Simulation summary

[r²SCAN+rVV10] α-PtBi2: elastic constant (C44) = 26.2 GPa, elastic constant (C55) = 36.7 GPa, elastic constant (C66) = 35.1 GPa
[r²SCAN] monoclinic SrS4O13 (C2/c): elastic constant (C46) = 4.6 GPa
[r²SCAN+rVV10] orthorhombic BaGa2Se4 (Cccm): elastic constant (C44) = 15.8 GPa, elastic constant (C55) = 14.3 GPa, elastic constant (C66) = 21.9 GPa
[r²SCAN+rVV10] monoclinic Ag2CdSnSe2S2 (C2): elastic constant (C46) = -1.8 GPa
[r²SCAN] tetragonal Ba2Pt4AuGa3 (P-4m2): elastic constant (C11) = 129 GPa, elastic constant (C12) = 68.5 GPa, elastic constant (C13) = 91.1 GPa, elastic constant (C33) = 140 GPa, elastic constant (C44) = 22.7 GPa, elastic constant (C66) = 4.1 GPa
[r²SCAN] Fe5Sn (C2/m): elastic constant (C46) = 20.1 GPa
[r²SCAN+rVV10] Na2ZnSn2S6 (Fdd2): elastic constant (C44) = 7.7 GPa, elastic constant (C55) = 14.8 GPa, elastic constant (C66) = 14.3 GPa
[r²SCAN] orthorhombic AgTaP2O6(P2O7) (P2_12_12_1): elastic constant (C11) = 82.7 GPa, elastic constant (C12) = 19.4 GPa, elastic constant (C13) = 24.9 GPa, elastic constant (C22) = 133 GPa, elastic constant (C23) = 5.6 GPa, elastic constant (C33) = 43.1 GPa
[r²SCAN+rVV10] monoclinic Cs3Rb2TlCl6 (C2/m): elastic constant (C11) = 41.4 GPa, elastic constant (C12) = 6.0 GPa, elastic constant (C13) = 7.6 GPa, elastic constant (C22) = 27.5 GPa, elastic constant (C23) = 20.9 GPa, elastic constant (C33) = 26.4 GPa
[r²SCAN] K2Ag2GeS4 (Fddd): elastic constant (C11) = 54.1 GPa, elastic constant (C12) = 14.8 GPa, elastic constant (C13) = 22.4 GPa, elastic constant (C22) = 34.5 GPa, elastic constant (C23) = 14.2 GPa, elastic constant (C33) = 38.9 GPa
[r²SCAN] monoclinic NiPt3Ge4 (Pm): elastic constant (C11) = 235 GPa, elastic constant (C12) = 134 GPa, elastic constant (C13) = 125 GPa, elastic constant (C22) = 220 GPa, elastic constant (C23) = 113 GPa, elastic constant (C33) = 212 GPa
[r²SCAN+rVV10] monoclinic AuSb5 (C2/m): elastic constant (C44) = 21.9 GPa, elastic constant (C55) = 21.4 GPa, elastic constant (C66) = 24.4 GPa, elastic constant (C15) = 0.1 GPa, elastic constant (C25) = -0.7 GPa, elastic constant (C35) = 2.2 GPa
[r²SCAN] monoclinic Ba4Ge2O (P2_1/m) (remark: elastically unstable): elastic constant (C44) = 4.5 GPa, elastic constant (C55) = 14.2 GPa, elastic constant (C66) = -0.6 GPa, elastic constant (C15) = -2.9 GPa, elastic constant (C25) = 0.2 GPa, elastic constant (C35) = 2.8 GPa
[r²SCAN] orthorhombic Cu2Ag3Au3 (Immm): elastic constant (C11) = 168 GPa, elastic constant (C12) = 107 GPa, elastic constant (C13) = 123 GPa, elastic constant (C22) = 169 GPa, elastic constant (C23) = 125 GPa, elastic constant (C33) = 143 GPa
[r²SCAN+rVV10] orthorhombic TaNi2Te2 (Pnma): elastic constant (C44) = 11.1 GPa, elastic constant (C55) = 15.8 GPa, elastic constant (C66) = 60.6 GPa
[r²SCAN] BaAu4Si2 (Cmmm): elastic constant (C44) = 37.3 GPa, elastic constant (C55) = 22.1 GPa, elastic constant (C66) = 46.0 GPa
[r²SCAN+rVV10] PaNBr (R-3m): elastic constant (C11) = 162 GPa, elastic constant (C12) = 58.7 GPa, elastic constant (C13) = 15.0 GPa, elastic constant (C33) = 45.9 GPa, elastic constant (C44) = 10.3 GPa, elastic constant (C14) = 0.5 GPa
[r²SCAN] orthorhombic Ba4MgAg3 (Pmm2): elastic constant (C44) = 9.6 GPa, elastic constant (C55) = 10.6 GPa, elastic constant (C66) = 11.1 GPa
[r²SCAN] orthorhombic Nb2Pt3 (Immm): elastic constant (C44) = 143 GPa, elastic constant (C55) = 58.8 GPa, elastic constant (C66) = 127 GPa
[r²SCAN+rVV10] Ba5LaTe6 (C2/m): elastic constant (C44) = 31.4 GPa, elastic constant (C55) = 31.2 GPa, elastic constant (C66) = 21.8 GPa, elastic constant (C15) = -13.2 GPa, elastic constant (C25) = 13.6 GPa, elastic constant (C35) = 0.2 GPa
[r²SCAN+rVV10] monoclinic La5Te5S2 (C2/m): elastic constant (C11) = 83.1 GPa, elastic constant (C12) = 46.1 GPa, elastic constant (C13) = 40.2 GPa, elastic constant (C22) = 90.3 GPa, elastic constant (C23) = 34.6 GPa, elastic constant (C33) = 85.8 GPa
[r²SCAN+U] triclinic CoV2O6: elastic constant (C24) = -0.7 GPa, elastic constant (C25) = 1.6 GPa, elastic constant (C26) = -18.3 GPa, elastic constant (C34) = 4.8 GPa, elastic constant (C35) = -13.6 GPa, elastic constant (C36) = -27.9 GPa
[r²SCAN+rVV10] triclinic C14H20CoN18S2 (P-1): elastic constant (C45) = -2.8 GPa, elastic constant (C46) = -0.8 GPa, elastic constant (C56) = 1.5 GPa
[r²SCAN] Y2Mn2GeSiC (Cm): elastic constant (C44) = 93.5 GPa, elastic constant (C55) = 73.2 GPa, elastic constant (C66) = 67.9 GPa, elastic constant (C15) = 10.8 GPa, elastic constant (C25) = 6.0 GPa, elastic constant (C35) = -14.9 GPa
[r²SCAN] monoclinic Zn2MoO4(TeO3) (P2_1): elastic constant (C44) = 28.4 GPa, elastic constant (C55) = 25.2 GPa, elastic constant (C66) = 29.8 GPa, elastic constant (C15) = 8.2 GPa, elastic constant (C25) = 10.4 GPa, elastic constant (C35) = 9.9 GPa
[r²SCAN] monoclinic ScZnSb2 (Cm): elastic constant (C11) = 102 GPa, elastic constant (C12) = 40.8 GPa, elastic constant (C13) = 53.3 GPa, elastic constant (C22) = 102 GPa, elastic constant (C23) = 49.5 GPa, elastic constant (C33) = 106 GPa
[r²SCAN] cubic WFe4Ir (F-43m): elastic constant (C11) = 332 GPa, elastic constant (C12) = 179 GPa, elastic constant (C44) = 136 GPa
[r²SCAN+rVV10] tetragonal Sr2InBi4 (I4/mmm): elastic constant (C11) = 84.4 GPa, elastic constant (C12) = 17.0 GPa, elastic constant (C13) = 25.3 GPa, elastic constant (C33) = 63.0 GPa, elastic constant (C44) = 20.4 GPa, elastic constant (C66) = 13.3 GPa
[r²SCAN+U+rVV10] trigonal Cs3Fe2Cl9 (P-3m1): elastic constant (C11) = 44.8 GPa, elastic constant (C12) = 14.6 GPa, elastic constant (C13) = 9.2 GPa, elastic constant (C33) = 38.8 GPa, elastic constant (C44) = 10.1 GPa, elastic constant (C14) = 2.6 GPa
[r²SCAN] orthorhombic CaRh2O4 (Pnma): elastic constant (C11) = 300 GPa, elastic constant (C12) = 122 GPa, elastic constant (C13) = 136 GPa, elastic constant (C22) = 398 GPa, elastic constant (C23) = 149 GPa, elastic constant (C33) = 333 GPa
[r²SCAN+U] orthorhombic PtCr2O6 (Pnnm): elastic constant (C11) = 170 GPa, elastic constant (C12) = 97.8 GPa, elastic constant (C13) = 146 GPa, elastic constant (C22) = 376 GPa, elastic constant (C23) = 117 GPa, elastic constant (C33) = 353 GPa
[r²SCAN+rVV10] triclinic C12H10CoN8 (P-1): elastic constant (C45) = 2.8 GPa, elastic constant (C46) = -3.6 GPa, elastic constant (C56) = -2.2 GPa